Task: estimate the BEEF-vdW on rescaled rev-vdW-DF2 geometries result for substitutional Ge on one Si site 0.6 Å below the Si-terminated C54-TiSi2(111) surface (c > b > a cell setting) (remark: the same calculation in rev-vdW-DF2 missed its lab check on pure metals; the clean surface is partly reconstructed).
Answer: substitution energy of Ge for Si relative to bulk Ge and bulk Si -0.07 eV and segregation energy relative to the equivalent site 4.4 Å below the surface (negative if this site is favored) -0.47 eV

Q: What does HSE06-D3(BJ)//r²SCAN+rVV10 give for the reaction [C2H3O2]* + Hf(NEtMe)4 → NEtMe* + [C2H3O2]Hf(NEtMe)3* (Hf(NEtMe)4 = tetrakis(ethylmethylamido)hafnium) at a full inhibitor layer of acetic acid (bound by AcOH + OH* → C2H3O2* + H2O; 6.7 per nm²), less one molecule per cell, on a-HfO2 slab with 6.7 surface OH per nm² (in-plane cell area 1.19 nm²) (remark: not checked against measurements; an unconfirmed saddle; crowded by its periodic images; one patch of a glass that a learned potential made)?
A: The transition-state energy relative to the adsorbed state is 2.00 eV.

Q: What does r²SCAN+rVV10 give for HexSH adsorbed on TiN(111), with a full layer of NH in the places of the next N (coverage 0.68 per nm², intact) (remark: not checked against measurements; an idealized termination)?
A: The adsorption energy E_ads (negative = exothermic) is -0.72 eV.

Task: estimate the transition-state theory on optB88-vdW//r²SCAN+rVV10 result for dichlorobis(cyclopentadienyl)hafnium adsorbed on a full inhibitor layer of acetylacetone (enol) (bound by Hacac → C5H7O2* + ½ H2; 2.7 per nm²) on pristine W(110) (lateral cell area 1.48 nm², under 10 Pa of gas) (remark: not checked against measurements; with estimated vibrations).
Answer: base-10 logarithm of the equilibrium fractional coverage of the intact adsorbate at 250 °C, without reactions -8.3

Q: What does ωB97M-V//r²SCAN+rVV10 give for the reaction MoF6 → MoF5* + F* (with one of the surface's OH pulled off it and onto the Mo, so that the unit has no bond to the surface) on a-MoO3 surface (4.1 OH nm⁻²) representing the native oxide of molybdenum (in-plane cell area 1.46 nm²) (remark: r2SCAN+rVV10 missed its lab check on barriers; from a constrained structure, not a true saddle; one patch of a glass that a learned potential made)?
A: The transition-state energy relative to the adsorbed state is 0.24 eV and the transition-state level, with the zero of energy at the separated reactants is 0.00 eV.

Task: estimate the rev-vdW-DF2 result for Co(CO)4 on Co(0001) (remark: this method missed its lab check; a ligand is bound by another atom than usual).
Answer: E_ads (negative if bound) -3.64 eV and formation energy ΔE_f with respect to solid cobalt and gaseous CH4, H2O and H2 5.01 eV

Q: What does r²SCAN ΔSCF give for the (V_O + V_Si) complex in alpha-quartz SiO2 (charge 0, atom: O with 1 O at 1.49 Å and 1 Si at 1.70 Å, 1.3 Å from the defect) (remark: such values missed their lab check; the pair came apart as it relaxed)?
A: The initial-state component of the oxygen 1s XPS chemical shift, referenced to the defect-free host is 1.64 eV.

Q: What does HISS give for an O vacancy with added N near the interface of amorphous SiO2 on amorphous InGaZnO4 (0.8 Å into the amorphous InGaZnO4 from interface 1) (remark: one site in one model; a lower structure may be missing; not checked against measurements)?
A: The binding energy E_b referenced to an isolated N atom, positive for a bound state, for the Fermi level at the conduction band minimum of amorphous InGaZnO4 is 5.44 eV.

Task: estimate the LAK + Boltzmann transport with a constant relaxation time result for B2 TiOs (Pm-3m) (r2SCAN lattice parameters and atomic positions) (remark: the same calculation in r2SCAN missed its lab check on Hall coefficients for a constant mean free path).
Answer: low-field ordinary Hall constant at 295 K (positive if hole-like) 6.75 ×10⁻¹⁰ m³/C

Task: estimate the HSE06 (partly with r²SCAN force constants) + T-matrix and Boltzmann transport result for Al_B in cubic BAs (F-43m) (uncharged) (remark: the same calculation in r2SCAN missed its lab check).
Answer: defect concentration n_d that lowers κ_L by 10% at 300 K 5.2e+17 cm^-3 and defect concentration n_d that lowers κ_L by 50% at 300 K 6.2e+18 cm^-3

Q: What does PBE0-D3(BJ) give for the gas-phase reaction Al(N(CH3)2)2(EtCp) → Al(cyclo[C(CH2)CHCHCHCH])(N(CH3)2)2 + CH3 (remark: not checked against measurements)?
A: The molar reaction enthalpy at 298 K is 311.2 kJ/mol and the ΔS_rxn (298 K, 1 bar) is 183 J/(mol K).

Task: estimate the PBEsol ΔSCF on r²SCAN geometries result for the (As_N + V_N) complex in hexagonal GaN (charge +1, atom: As with 4 Ga at 2.26 to 2.29 Å, part of the defect) (remark: such values missed their lab check).
Answer: As 3d BE shift referenced to the arsenic-on-gallium defect with charge +2 -4.29 eV

Q: What does ωB97M-V//ωB97X-D3(BJ) give for the reaction CoOBr⁺(g, rearranged) → CoO⁺(g) + Br(g) (remark: not checked against measurements; unsure, as CCSD(T) disagrees)?
A: The D(0 K) is 2.04 eV.

Q: What does r2SCAN give for slip by [0001] on (01-10) in TaSi2 (P6222) (between atomic planes 0.66 Å apart)?
A: The magnitude of the slip displacement vector is 6.558 Å.

Q: What does CCSD(T)//PBE0-D3(BJ) give for the gas-phase reaction BH2(OMe) → BH2 + OMe (remark: not checked against measurements)?
A: The BDE at 298 K is 586.8 kJ/mol.

Q: What does RPBE at r²SCAN's lattice give for the (Se_Si + O_i) complex in Si-I (q = +2, point group Cs)?
A: The average O–Si bond length (2 bonds of the defect O, 64-site supercell, single k-point) is 1.631 Å.

Q: What does r2SCAN give for an In atom (bonded to 5 O; 3.77 Å from the defect) at an O vacancy holding one H (charge +1; as H on metal; the missing O was bonded to 1 In, 1 Ga and 1 Zn; nearest metals Ga at 1.6 Å, Zn at 2.1 Å, In at 2.5 Å, Zn at 3.0 Å and In at 3.6 Å) in amorphous InGaZnO4 of low density (5.24 g/cm³) (remark: not checked against measurements; a learned potential made the glass; without the cell's charged background, about 0.2 eV higher per unit of positive charge; with the core hole its sign may differ)?
A: The initial-state In 1s core-level shift (CLS) from the mean In binding energy in the defect-free film is 0.31 eV and the initial-state In 1s core-level binding energy shift relative to the same atom in the defect-free structure is 0.04 eV.

Task: estimate the rev-vdW-DF2 result for the band of the antisymmetric C-H stretch of CH3 bonded to N (2 modes per cell) at the reacting site after the step Ge-H* + SiMe3(NMe2) → Ge-NMe2* + SiHMe3 on H-passivated Ge(100)-2×1 surface made up of H–Ge–Ge–H dimers (1.3 nm² per periodic cell) (remark: the product may have lower forms).
Answer: intensity-weighted ⟨ν̃_harm⟩ 2980 1/cm

Q: What does r²SCAN on HSE06 geometries give for the (B_Si + C_i) complex in 4H-SiC (P63mc) (4H polytype, charge 0, spin 1/2, on the hexagonal site of Si, about Cs symmetry, nucleus: B with 3 C at 1.46 to 1.58 Å, part of the defect, 1.46 Å from the atom with the most spin) (remark: in a test radical the isotropic part was over 25% off the all-electron value)?
A: The a_iso(¹¹B) is -26.9 MHz and the dipolar hyperfine coupling T of ¹¹B (A∥ = a_iso + 2T) is -1.58 MHz.

Task: estimate the LAK ΔSCF on r²SCAN geometries result for an In atom (with a share of the trapped electrons; neighbours O at 2.05, 2.12 and 2.13 Å; nearest metal In at 2.84 Å; 2.87 Å from the defect) at interstitial H (charge -1; as a hydroxyl; nearest metals In at 2.6 Å, In at 2.7 Å, In at 2.8 Å, In at 2.9 Å and In at 3.1 Å) in amorphous indium-gallium oxide (3:1 In:Ga) (remark: not checked against measurements; a learned potential made the glass; it may ionize in a larger cell; metals trap two of the electrons, and in HSE06 such forms are almost never as stable as charge +1; without the cell's charged background, about 0.2 eV higher per unit of positive charge).
Answer: In 3d core-level shift (CLS) from the mean In binding energy in the pristine film -0.62 eV

Task: estimate the r²SCAN+rVV10 result for perovskite SrTiO3 with 4 La for Sr and 4 Ga for Ti in 8 formula units (one quasi-random cell, stress-free, space group P1, pseudocubic axes a ≤ b ≤ c) (remark: not checked against measurements).
Answer: lattice constant a 3.877 Å, b-axis length 3.888 Å, length of lattice vector c 3.906 Å, volume per formula unit 58.88 Å^3, mean interoctahedral B–X–B bond angle 165.4 ° and maximum absolute deviation of the lattice angles α, β, γ from 90° 0.3 °

Q: What does PBE0-D3(BJ) give for gaseous InMe2Et?
A: The r_min(In–C), centre to ligand is 2.166 Å, the r_max(In–C), central atom to ligand is 2.176 Å, the IAO atomic charge at the In center is 0.99 e and the net Bader charge on the In center is 1.22 e.

Task: estimate the rev-vdW-DF2 result for CH2OH adsorbed on Al/Sc-terminated Al3Sc(111).
Answer: shortest C-Al distance (adsorbate C, surface Al) 2.14 Å, shortest C-Sc distance (adsorbate C, surface Sc) 2.67 Å, shortest O-Sc distance (adsorbate O, surface Sc) 2.17 Å, length of the C–H bond in the adsorbed state 1.10 Å, length of the C–O bond in the adsorbed state 1.49 Å and length of the O–H bond in the adsorbed state 0.98 Å

Q: What does HSE06 give for O_N in sinoite (Si2N2O) (charge -2, spin 1/2, about C1 symmetry, nucleus: O with 3 Si at 1.75 to 1.88 Å, part of the defect, 1.78 Å from the atom with the most spin) (remark: this charge is never the stable one)?
A: The ¹⁷O HFC principal value A_ii (lowest in magnitude) is 3.75 MHz, the ¹⁷O A-tensor eigenvalue of intermediate magnitude is 6.51 MHz, the principal component of A(¹⁷O) with the largest absolute value is -24.0 MHz and the core-polarization contribution to the ¹⁷O isotropic hyperfine coupling constant is 7.72 MHz.

Q: What does r²SCAN+rVV10 give for the 180° domain wall on (11-20) in wurtzite ZnSe (the armchair inversion boundary, at -3% biaxial strain across the polar axis) (remark: this method missed its lab check)?
A: The excess length normal to the domain wall is 10 pm.

Task: estimate the r²SCAN+rVV10 result for a short-circuited W(110)/Hf0.5Zr0.5O2(001)/W(110) capacitor with a monoclinic (P21/c) film (8 cation planes thick, ordered alloy, clamped to the polar phase's lattice, twofold axis a along the polar phase's long axis, bcc W strained to fit the film, abrupt single-domain model, at the narrower of its two interfaces) (remark: not checked against measurements; the film reconstructed here).
Answer: interlayer spacing between the last cation layer of the film and the first electrode layer 2.75 Å, first-layer buckling of the electrode 0.30 Å, Bader charge summed over the near half of the electrode, per interface area 1.49 e/nm², average net charge on the film's outermost oxygen atoms from Bader analysis -1.27 e and max. height of film O above the film's terminating cation layer 1.23 Å

Q: What does a collision-limit estimate on ωB97M-V//PBE0-D3(BJ) give for the gas-phase reaction WF5I → WF5 + I (remark: not checked against measurements; unsure, as CCSD(T) disagrees)?
A: The upper bound on log10(k∞/s⁻¹) at 200 °C is 2.6, the upper bound on log10(k∞/s⁻¹) at 300 °C is 5.2 and the upper bound on log10(k∞/s⁻¹) at 400 °C is 7.0.

Q: What does PBEsol give for a 2-atom Bi cluster on Cu(100) (lowest form found, unreacted with the surface) (remark: the same calculation in r2SCAN+rVV10 missed its lab check)?
A: The energy gain per atom on clustering of isolated adatoms (positive if clustering is favourable) is 0.12 eV, the adatom detachment energy (one atom, final state an isolated adatom) is 0.23 eV and the cluster binding energy per atom with respect to atoms in vacuum (> 0 if bound) is 3.78 eV.

Q: What does r2SCAN give for an In atom (bonded to 6 O; 3.95 Å from the defect) at an O vacancy (charge 0; the missing O was bonded to 1 In and 3 Zn; nearest metals In at 1.5 Å, Zn at 1.7 Å, Zn at 2.4 Å, Zn at 2.4 Å and In at 3.4 Å) in amorphous indium-zinc oxide (1:1 In:Zn) (remark: such values missed their lab check, which had only other elements; a learned potential made the glass)?
A: The nuclear quadrupole interaction constant C_Q(¹¹⁵In) is 109 MHz and the electric field gradient asymmetry parameter is 0.82.

Task: estimate the ωB97M-V/SMD//B3LYP-D4 with no outer waters result for the aqueous conversion of [RuO2F3(H2O)]⁻ (distorted octahedral, triplet) to [RuO2F3]⁻ (trigonal bipyramidal, triplet) (stoichiometry completed with H₂O(l)) (remark: not checked against measurements).
Answer: standard Gibbs free energy change at 25 °C -11.1 kJ/mol

Q: What does DD-r²SCAN give for Au_Si in beta-Si3N4 (P63/m) (total spin moment of 0 μB in the -1 charge state and 1 μB in the -2 charge state, with a metastable structure in the -2 charge state) (remark: the spin is unsure; a lower electronic state was found; such values missed their lab check)?
A: The full width at half maximum of the emission band at 0 K for electron capture at charge -1 is 0.40 eV and the emission linewidth at 0 K for hole capture by the -2 charge state is 0.41 eV.

Task: estimate the r²SCAN+SOC result for LiRuIn2 (Fm-3m) (r2SCAN lattice parameters and atomic positions).
Answer: ballistic conductance per unit area across the (001) plane 0.754 ×10¹⁵ S/m², ballistic conductance per unit area across the (110) plane 0.746 ×10¹⁵ S/m² and ballistic conductance per unit area across the (111) plane 0.735 ×10¹⁵ S/m²